Computed values

| Compound | Case | Theory | Remark | ¹⁷O quadrupolar coupling constant C_Q [MHz] |
|---|---|---|---|---|
| amorphous In-Ga oxide (In:Ga = 2:1) | O atom (bonded to 2 In and 1 Ga; to 3 In and 1 Ga without the defect; 3.03 Å from the defect) at interstitial H (charge +1; as a hydroxyl; nearest metals Ga at 2.5 Å, In at 2.7 Å, In at 2.8 Å, Ga at 3.1 Å and In at 3.1 Å) | LAK on r2SCAN geometries | such values missed their lab check; a learned potential made the glass; includes a lasting rearrangement of the glass | 4.71 |